Relaxed structures from a DFT study of Ni substituting for Si at the coincidence interface of Si-terminated NiSi2(111) with O-terminated α-quartz SiO2(0001)

They can include metastable forms and reference structures, such as a clean host or a free molecule. Learned potentials proposed many of the starting structures, and made any amorphous part.

A slab (Ni38O48Si93), relaxed in r2SCAN with the first 33 atoms held:
179
Lattice="9.52 3.2978 0 -7.616 6.5957 0 0 0 39.83" pbc="T T F"
Si -4.753 6.442 14.971
Si -0.022 7.899 14.964
Si -1.244 3.285 15.147
Si 3.394 4.51 15.31
O 3.27 1.289 15.575
O 0.032 6.485 15.743
O -1.68 4.636 15.944
O 0.027 9.118 16.041
O -0.311 2.35 16.1
O 2.839 5.8 16.13
O -5.038 5.407 16.185
O 3.867 3.497 16.533
Si -0.934 5.776 16.896
Si 3.783 1.877 17.036
Si 0.15 2.378 17.685
Si 2.154 5.787 17.652
Si 0.15 8.963 17.681
Si -5.512 5.615 17.757
Si 5.957 5.669 17.897
Ni -1.815 7.686 18.267
Ni 2.075 1.288 18.502
Ni 4.016 4.518 18.508
Ni 0.282 4.607 18.478
Ni 7.779 4.514 18.612
Ni 2.062 7.893 18.561
Ni -3.65 4.499 18.675
Si 0.188 0.184 19.118
Si 5.871 3.309 19.104
Si 3.953 6.721 19.136
Si 2.116 3.443 19.202
Si -1.652 3.479 19.181
Si -3.659 6.703 19.183
Si 0.157 6.785 19.164
O 6.5 5.011 6.499
O -1.658 6.464 6.521
O 3.001 8.06 6.523
O 1.877 3.203 6.595
O 7.267 3.972 7.47
O 2.552 2.156 7.623
O 3.385 6.953 7.632
O -1.05 5.497 7.661
Si 6.281 5.103 8.098
Si -2.122 6.656 8.059
Si 2.555 8.286 8.062
Si 1.559 3.319 8.177
O -3.595 6.276 8.534
O 1.028 8.227 8.507
O 0.14 2.888 8.773
O 4.912 4.625 8.768
O -2.546 2.989 8.957
O -6.209 6.035 9.015
O -1.571 7.863 8.974
O 2.232 4.481 9.078
Si -0.125 8.194 9.629
Si -1.129 3.171 9.731
Si -4.75 6.305 9.655
Si 3.674 4.712 9.793
O -0.964 4.66 10.332
O 2.785 1.158 10.361
O 7.362 3.017 10.398
O 3.716 6.164 10.496
O -4.418 5.136 10.733
O 0.254 7.017 10.676
O 3.825 3.552 10.916
O -1.153 2.109 10.951
Si -0.33 5.699 11.401
Si 3.157 2.211 11.525
Si 4.39 7.214 11.524
Si 7.905 3.994 11.573
O 0.896 5.057 12.249
O 1.78 2.586 12.301
O 9.207 3.342 12.252
O -1.571 6.128 12.331
O 3.191 7.812 12.403
O 4.251 1.547 12.495
O 5.47 6.489 12.483
O 6.723 4.208 12.67
Si 1.129 3.763 13.207
Si 2.363 8.913 13.216
Si -2.46 7.066 13.276
Si 5.928 5.337 13.523
O -0.341 3.455 13.808
O 1.261 8.059 14.027
O -3.474 6.052 14.055
O -6.125 6.487 14.112
O -1.446 7.94 14.194
O 4.628 4.769 14.309
O 2.151 3.993 14.433
O -2.62 2.598 14.682
Si -1.747 7.787 20.619
Si 0.225 4.539 20.743
Si 4 4.474 20.739
Si 2.099 1.246 20.753
Si 7.809 4.528 20.817
Si 2.094 7.834 20.788
Si -3.569 4.548 20.856
Ni 5.901 3.381 21.531
Ni 4.018 6.691 21.526
Ni 0.195 0.143 21.586
Ni -1.666 3.425 21.604
Ni 2.104 3.434 21.616
Ni -3.623 6.739 21.594
Ni 0.173 6.746 21.56
Si 0.216 2.324 22.336
Si 3.998 2.321 22.31
Si -5.525 5.612 22.287
Si -1.703 5.639 22.3
Si 2.086 5.641 22.283
Si 5.925 5.602 22.278
Si 0.192 8.93 22.296
Si 0.19 0.134 23.899
Si -1.683 3.425 23.9
Si 2.107 3.428 23.907
Si 5.89 3.416 23.851
Si -3.614 6.71 23.883
Si 0.197 6.748 23.868
Si 4.009 6.712 23.853
Ni 3.998 2.3 24.644
Ni -5.521 5.595 24.626
Ni -1.691 5.627 24.622
Ni 5.914 5.618 24.615
Ni 2.097 5.654 24.624
Ni 0.177 8.948 24.637
Ni 0.214 2.325 24.682
Si 3.998 4.525 25.348
Si 2.1 1.173 25.441
Si -3.605 4.522 25.383
Si 0.225 4.545 25.421
Si 7.798 4.551 25.439
Si -1.706 7.817 25.41
Si 2.086 7.838 25.416
Si -1.65 5.638 26.95
Si 0.206 2.325 27.011
Si 3.988 2.256 26.971
Si -5.524 5.495 27.049
Si 2.203 5.709 27.042
Si 5.827 5.673 27.027
Si 0.156 8.977 26.977
Ni 3.997 4.412 27.586
Ni -3.501 4.58 27.642
Ni 2.083 1.15 27.739
Ni 0.253 4.553 27.706
Ni 7.802 4.581 27.743
Ni -1.703 7.811 27.713
Ni 1.986 7.907 27.692
Si 2.129 3.4 28.443
Si 5.887 3.442 28.45
Si -1.682 3.464 28.532
Si -3.593 6.689 28.539
Si 0.201 6.741 28.534
Si 0.145 0.139 28.575
Ni 3.997 6.717 28.629
Si -3.791 4.308 29.902
Si 4.002 4.713 29.896
Si 0.21 4.577 30.034
Si 2.209 7.757 30.023
Si 2.1 1.156 30.071
Si -1.72 7.797 30.075
Si 7.751 4.519 30.151
Ni 2.124 3.413 30.676
Ni 5.799 3.391 30.664
Ni -1.617 3.434 30.811
Ni -3.621 6.617 30.832
Ni 0.204 6.799 30.819
Ni 0.192 0.105 30.869
Ni 3.849 6.632 31.182
Si 3.975 2.176 31.446
Si 0.283 2.305 31.579
Si -5.564 5.603 31.628
Si 0.113 8.996 31.636
Si 1.905 5.541 31.729
Si -1.609 5.674 31.694
Ni -3.588 4.442 32.095
Ni 3.942 4.261 32.233
Si -2.404 2.561 32.827
Si 6.103 3.706 33.016
Si 1.74 3.564 33.157
Si -0.711 4.057 33.233
Si 4.767 6.123 33.237

A slab (Ni37O48Si94), relaxed in r2SCAN with the first 33 atoms held:
179
Lattice="9.52 3.2978 0 -7.616 6.5957 0 0 0 39.83" pbc="T T F"
Si -4.753 6.442 14.971
Si -0.022 7.899 14.964
Si -1.244 3.285 15.147
Si 3.394 4.51 15.31
O 3.27 1.289 15.575
O 0.032 6.485 15.743
O -1.68 4.636 15.944
O 0.027 9.118 16.041
O -0.311 2.35 16.1
O 2.839 5.8 16.13
O -5.038 5.407 16.185
O 3.867 3.497 16.533
Si -0.934 5.776 16.896
Si 3.783 1.877 17.036
Si 0.15 2.378 17.685
Si 2.154 5.787 17.652
Si 0.15 8.963 17.681
Si -5.512 5.615 17.757
Si 5.957 5.669 17.897
Ni -1.815 7.686 18.267
Ni 2.075 1.288 18.502
Ni 4.016 4.518 18.508
Ni 0.282 4.607 18.478
Ni 7.779 4.514 18.612
Ni 2.062 7.893 18.561
Ni -3.65 4.499 18.675
Si 0.188 0.184 19.118
Si 5.871 3.309 19.104
Si 3.953 6.721 19.136
Si 2.116 3.443 19.202
Si -1.652 3.479 19.181
Si -3.659 6.703 19.183
Si 0.157 6.785 19.164
O 6.5 5.01 6.497
O -1.651 6.474 6.518
O 3.001 8.055 6.521
O 1.879 3.214 6.591
O 7.269 3.975 7.47
O 2.553 2.164 7.617
O 3.392 6.952 7.632
O -1.046 5.503 7.656
Si 6.282 5.106 8.095
Si -2.117 6.662 8.056
Si 2.559 8.283 8.06
Si 1.561 3.327 8.173
O -3.59 6.283 8.528
O 1.034 8.22 8.511
O 0.141 2.896 8.769
O 4.915 4.626 8.768
O -2.546 2.996 8.949
O -6.205 6.038 9.008
O -1.565 7.866 8.976
O 2.235 4.486 9.077
Si -4.746 6.309 9.648
Si -0.12 8.196 9.632
Si -1.129 3.18 9.725
Si 3.677 4.714 9.794
O -0.964 4.669 10.325
O 2.785 1.162 10.354
O 7.371 3.022 10.396
O 3.723 6.166 10.496
O -4.412 5.14 10.726
O 0.254 7.023 10.685
O -1.155 2.119 10.946
O 3.824 3.554 10.916
Si -0.328 5.699 11.401
Si 3.159 2.21 11.523
Si 4.385 7.226 11.521
Si 7.898 4.008 11.571
O 0.899 5.05 12.243
O 1.785 2.581 12.304
O 9.192 3.366 12.275
O -1.565 6.12 12.339
O 3.173 7.835 12.374
O 4.257 1.542 12.485
O 5.454 6.513 12.5
O 6.703 4.226 12.652
Si 1.131 3.76 13.206
Si 2.355 8.922 13.215
Si -2.458 7.065 13.275
Si 5.92 5.349 13.522
O -0.339 3.454 13.808
O 1.262 8.058 14.027
O -3.474 6.053 14.055
O -6.125 6.485 14.112
O -1.446 7.941 14.192
O 4.627 4.772 14.31
O 2.152 3.993 14.433
O -2.619 2.598 14.679
Si -1.745 7.786 20.618
Si 0.228 4.539 20.742
Si 4 4.472 20.738
Si 2.099 1.245 20.754
Si 7.81 4.529 20.817
Si 2.095 7.834 20.787
Si -3.566 4.546 20.857
Ni 5.902 3.38 21.53
Ni 4.017 6.691 21.522
Ni 0.192 0.141 21.588
Ni -1.661 3.425 21.604
Ni 2.106 3.432 21.617
Ni -3.621 6.74 21.591
Ni 0.177 6.745 21.562
Si 0.219 2.322 22.34
Si 4.001 2.321 22.312
Si -5.524 5.613 22.281
Si -1.7 5.64 22.298
Si 2.088 5.638 22.285
Si 5.926 5.602 22.271
Si 0.191 8.928 22.303
Si 5.891 3.414 23.85
Si 4.006 6.709 23.849
Si 0.186 0.131 23.902
Si -1.676 3.422 23.899
Si 2.111 3.425 23.907
Si -3.611 6.711 23.879
Si 0.199 6.745 23.87
Ni 4.001 2.3 24.648
Ni -5.521 5.597 24.616
Ni -1.689 5.627 24.62
Ni 2.1 5.648 24.63
Ni 5.913 5.618 24.603
Ni 0.222 2.319 24.692
Ni 0.171 8.942 24.653
Si 2.111 1.167 25.449
Si -3.607 4.521 25.367
Si 0.225 4.542 25.42
Si 4.004 4.524 25.354
Si 7.795 4.552 25.434
Si -1.713 7.81 25.425
Si 2.089 7.835 25.412
Si -1.646 5.631 26.944
Si 0.222 2.315 27.017
Si 3.994 2.252 26.976
Si -5.527 5.5 27.029
Si 2.208 5.703 27.046
Si 5.826 5.666 27.006
Si 0.147 8.97 26.993
Ni 4.01 4.407 27.599
Ni -3.509 4.578 27.617
Ni 0.254 4.544 27.712
Ni 7.794 4.59 27.733
Ni -1.715 7.791 27.741
Ni 1.994 7.907 27.687
Ni 2.104 1.135 27.76
Si 2.14 3.398 28.447
Si 0.139 0.147 28.544
Si 5.894 3.435 28.462
Si -1.681 3.465 28.522
Si 0.21 6.736 28.526
Si -3.591 6.664 28.593
Ni 3.97 6.702 28.635
Si -3.816 4.276 29.823
Si 4.022 4.727 29.92
Si 0.218 4.553 30.035
Si 2.245 7.755 30.021
Si 2.133 1.146 30.087
Si 7.724 4.539 30.136
Si -1.718 7.768 30.1
Ni 2.138 3.399 30.682
Ni 5.817 3.365 30.68
Ni 0.161 0.159 30.817
Ni -1.681 3.469 30.823
Ni 0.26 6.795 30.804
Ni -3.607 6.524 30.954
Ni 3.937 6.695 31.255
Si 3.995 2.159 31.47
Si 0.271 2.334 31.544
Si 0.137 9.002 31.597
Si 1.961 5.554 31.72
Si -5.716 5.686 31.701
Si -1.465 5.707 31.776
Si -3.594 4.416 32.139
Ni 3.967 4.281 32.199
Si -2.357 2.448 32.865
Si 6.096 3.65 33.085
Si 1.753 3.573 33.153
Si -0.658 3.985 33.227
Si 4.689 6.076 33.485

A slab (Ni38O48Si93), relaxed in r2SCAN with the first 33 atoms held:
179
Lattice="9.52 3.2978 0 -7.616 6.5957 0 0 0 39.83" pbc="T T F"
Si -4.753 6.442 14.971
Si -0.022 7.899 14.964
Si -1.244 3.285 15.147
Si 3.394 4.51 15.31
O 3.27 1.289 15.575
O 0.032 6.485 15.743
O -1.68 4.636 15.944
O 0.027 9.118 16.041
O -0.311 2.35 16.1
O 2.839 5.8 16.13
O -5.038 5.407 16.185
O 3.867 3.497 16.533
Si -0.934 5.776 16.896
Si 3.783 1.877 17.036
Si 0.15 2.378 17.685
Si 2.154 5.787 17.652
Si 0.15 8.963 17.681
Si -5.512 5.615 17.757
Si 5.957 5.669 17.897
Ni -1.815 7.686 18.267
Ni 2.075 1.288 18.502
Ni 4.016 4.518 18.508
Ni 0.282 4.607 18.478
Ni 7.779 4.514 18.612
Ni 2.062 7.893 18.561
Ni -3.65 4.499 18.675
Si 0.188 0.184 19.118
Si 5.871 3.309 19.104
Si 3.953 6.721 19.136
Si 2.116 3.443 19.202
Si -1.652 3.479 19.181
Si -3.659 6.703 19.183
Si 0.157 6.785 19.164
O 6.503 5.015 6.5
O -1.658 6.462 6.522
O 3.001 8.063 6.523
O 1.876 3.203 6.596
O 7.268 3.974 7.471
O 2.552 2.156 7.623
O 3.383 6.953 7.63
O -1.051 5.496 7.663
Si 6.282 5.104 8.099
Si -2.123 6.655 8.06
Si 2.554 8.286 8.062
Si 1.559 3.319 8.177
O -3.595 6.275 8.535
O 1.027 8.227 8.507
O 0.14 2.887 8.774
O 4.912 4.626 8.766
O -2.546 2.988 8.959
O -6.209 6.034 9.017
O -1.571 7.863 8.975
O 2.232 4.48 9.078
Si -0.125 8.194 9.629
Si -1.129 3.171 9.733
Si -4.75 6.304 9.656
Si 3.674 4.712 9.793
O -0.962 4.66 10.334
O 2.784 1.157 10.362
O 7.361 3.018 10.397
O 3.716 6.163 10.496
O -4.418 5.135 10.735
O 0.254 7.018 10.677
O 3.826 3.551 10.914
O -1.152 2.109 10.953
Si -0.33 5.7 11.402
Si 3.157 2.212 11.525
Si 4.39 7.213 11.525
Si 7.906 3.994 11.574
O 1.779 2.589 12.299
O 9.208 3.339 12.25
O 0.895 5.06 12.252
O -1.572 6.13 12.329
O 3.193 7.81 12.406
O 4.249 1.548 12.497
O 5.471 6.487 12.482
O 6.724 4.206 12.671
Si 1.129 3.765 13.207
Si 2.363 8.911 13.216
Si -2.461 7.067 13.276
Si 5.928 5.336 13.523
O -0.341 3.455 13.808
O 1.261 8.06 14.028
O -3.474 6.052 14.055
O -6.125 6.487 14.112
O -1.446 7.939 14.194
O 4.628 4.768 14.309
O 2.151 3.992 14.434
O -2.619 2.598 14.682
Si -1.746 7.788 20.62
Si 0.226 4.539 20.741
Si 3.999 4.476 20.738
Si 2.102 1.243 20.753
Si 7.812 4.534 20.819
Si 2.091 7.835 20.788
Si -3.571 4.551 20.857
Ni 5.901 3.388 21.524
Ni 4.011 6.694 21.526
Ni 0.197 0.143 21.589
Ni -1.668 3.432 21.604
Ni 2.107 3.43 21.611
Ni -3.619 6.741 21.6
Ni 0.172 6.743 21.562
Si 0.214 2.329 22.329
Si 4.003 2.325 22.31
Si -5.521 5.613 22.291
Si -1.703 5.64 22.314
Si 2.084 5.635 22.281
Si 5.922 5.609 22.277
Si 0.19 8.93 22.287
Si 5.89 3.428 23.844
Si 0.194 0.135 23.901
Si -1.688 3.437 23.901
Si 2.111 3.417 23.901
Si -3.608 6.71 23.892
Si 0.194 6.741 23.869
Si 3.999 6.712 23.854
Ni 4.013 2.304 24.645
Ni -5.513 5.594 24.637
Ni 2.091 5.63 24.621
Ni 5.904 5.634 24.611
Ni 0.171 8.95 24.619
Ni 0.209 2.332 24.67
Ni -1.69 5.633 24.65
Si 2.102 1.187 25.414
Si -3.597 4.525 25.42
Si 0.22 4.539 25.447
Si 4.002 4.527 25.354
Si 7.79 4.556 25.416
Si -1.699 7.821 25.428
Si 2.08 7.825 25.372
Si 0.194 2.336 26.995
Si 3.993 2.251 26.971
Si -1.647 5.641 26.986
Si 2.189 5.674 27.034
Si 5.814 5.691 27.029
Si 0.142 8.975 26.954
Si -5.516 5.48 27.056
Ni 4.01 4.398 27.6
Ni 1.963 7.877 27.616
Ni 2.071 1.165 27.697
Ni -3.483 4.582 27.705
Ni 7.784 4.587 27.704
Ni -1.694 7.818 27.749
Ni 0.232 4.538 27.757
Si 0.152 0.118 28.481
Si 2.118 3.393 28.457
Si 5.904 3.439 28.482
Si -3.614 6.727 28.509
Si -1.677 3.444 28.568
Si 0.199 6.723 28.582
Ni 3.993 6.72 28.574
Si 3.98 4.71 29.869
Si 2.272 7.709 29.852
Si 2.107 1.206 30.037
Si -3.739 4.43 30.03
Si 7.814 4.481 30.047
Si 0.205 4.525 30.147
Si -1.697 7.811 30.123
Ni 0.225 0.111 30.739
Ni 5.891 3.421 30.716
Ni 2.136 3.456 30.686
Ni -3.635 6.672 30.783
Ni -1.707 3.363 30.874
Ni 0.188 6.699 30.88
Ni 3.994 6.665 31.122
Si 3.914 2.174 31.609
Si -5.516 5.638 31.599
Si -1.718 5.629 31.553
Si 0.338 2.245 31.688
Si 5.926 5.654 31.743
Si 0.13 8.986 31.692
Si 2.031 5.54 32.025
Ni 2.044 7.848 32.031
Ni 4.096 4.308 32.135
Si 2.08 3.396 33.146
Si -1.53 2.21 33.181
Si 6.281 3.666 33.194
Si -2.678 4.192 33.161
